First-principles data

ωB97M-V/SMD//B3LYP-D4 run on the aqueous cleavage of the Si-O bond of Si(OSiH3)F2-OSiH3 (a cluster model of SiO2) by HF2⁻, 4 further explicit waters, etchant at 1 mol/L, associative path (remark: this method missed its lab check) finished: electronic energy of the third intermediate relative to the separated reactants (adduct) = -90.5 kJ/mol, electronic energy of the fourth transition state relative to the separated reactants (Si-O breaks) = -71.0 kJ/mol, electronic energy of the product complex relative to the separated reactants = -83.5 kJ/mol
ωB97M-V/SMD//B3LYP-D4 run on aqueous cleavage of the Si-O bond of SiF-O at a corner of the prism Si6O9, on the edge between its two triangles, whose other corners bear H (a cluster model of SiO2) by acid hydrolysis with H3O⁺, 3 extra explicit H2O, [etchant] = 1 M, associative pathway (remark: this method missed its lab check; probably too high, as the hydronium must stay beside the bond) finished: electronic energy of the third intermediate relative to the separated reactants (adduct) = 19.1 kJ/mol, electronic energy of the product complex relative to the separated reactants = -28.2 kJ/mol
ωB97M-V/SMD//B3LYP-D4 run on the aqueous cleavage of the Si-N bond of Si(NH2)2(OH)-NH2 (a cluster model of silicon nitride) by F⁻, 3 further explicit waters, etchant at 1 mol/L, associative path (remark: this method missed its lab check) finished: electronic energy of the third intermediate relative to the separated reactants (adduct) = -43.5 kJ/mol
ωB97M-V/SMD//B3LYP-D4 run on aqueous cleavage of the Si-O bond of SiF3-OAl(OH)3⁻ (a cluster model of a silicate of Al) by water (helped by H3PO4), 3 extra explicit H2O, [etchant] = 1 M, associative pathway (remark: this method missed its lab check; includes the metal's uptake of water; the metal may hold too few waters; forms with a further bridge, which can be much lower, were left out) finished: electronic energy of the third intermediate relative to the separated reactants (adduct) = -98.5 kJ/mol, electronic energy of the fourth transition state relative to the separated reactants (H transfer) = -96.5 kJ/mol, electronic energy of the fourth intermediate relative to the separated reactants (adduct) = -102.1 kJ/mol, electronic energy of the product complex relative to the separated reactants = -74.3 kJ/mol
ωB97M-V/SMD//B3LYP-D4 run on rupture of the Si–N linkage of Si(OH)₃–NHSiH₃ (a molecular model of silicon nitride) on reaction with the F⁻ ion in water, 6 extra explicit H2O, [etchant] = 1 M, associative pathway (remark: this method missed its lab check) finished: electronic energy of the third intermediate relative to the separated reactants (adduct) = -39.5 kJ/mol, electronic energy of the fourth transition state relative to the separated reactants (Si-N breaks) = -37.7 kJ/mol, electronic energy of the product complex relative to the separated reactants = -70.3 kJ/mol
ωB97M-V/SMD//B3LYP-D4 run on Ge–O bond-breaking reaction in aqueous HF₂⁻ etching of SiGe oxide, modeled by the Ge(OH)F₂-OSiH₃ cluster, 3 extra explicit H2O, [etchant] = 1 M, associative pathway (remark: this method missed its lab check) finished: electronic energy of the third intermediate relative to the separated reactants (adduct) = -125.5 kJ/mol, electronic energy of the fourth transition state relative to the separated reactants (Ge-O breaks) = -95.3 kJ/mol, electronic energy of the product complex relative to the separated reactants = -132.2 kJ/mol
ωB97M-V/SMD//B3LYP-D4 run on breaking of the Si-N bond by HF₂⁻(aq) in SiN_x modeled as the cluster SiF₃-NHSiF₃, 3 extra explicit H2O, [etchant] = 1 M, associative pathway (remark: this method missed its lab check) finished: electronic energy of the third intermediate relative to the separated reactants (adduct) = -104.3 kJ/mol, electronic energy of the fourth transition state relative to the separated reactants (2 H transfers) = -81.7 kJ/mol, electronic energy of the fifth transition state relative to the separated reactants (H transfer) = -120.0 kJ/mol, electronic energy of the fifth intermediate relative to the separated reactants (adduct) = -121.4 kJ/mol, electronic energy of the sixth transition state relative to the separated reactants (Si-N breaks) = -118.8 kJ/mol, electronic energy of the product complex relative to the separated reactants = -170.9 kJ/mol
ωB97M-V/SMD//B3LYP-D4 run on the aqueous cleavage of the Si-N bond of Si(NH2)2F-N(SiH3)2 (a cluster model of silicon nitride) by water (helped by NH3), 3 further explicit waters, etchant at 1 mol/L, associative path (remark: this method missed its lab check) finished: electronic energy of the third intermediate relative to the separated reactants (adduct) = -84.7 kJ/mol, electronic energy of the fourth transition state relative to the separated reactants (H transfer) = -30.4 kJ/mol, electronic energy of the fourth intermediate relative to the separated reactants (adduct) = -36.4 kJ/mol, electronic energy of the fifth transition state relative to the separated reactants (Si-O forms) = -29.6 kJ/mol, electronic energy of the fifth intermediate relative to the separated reactants (adduct) = -124.0 kJ/mol, electronic energy of the sixth transition state relative to the separated reactants (H transfer) = -53.4 kJ/mol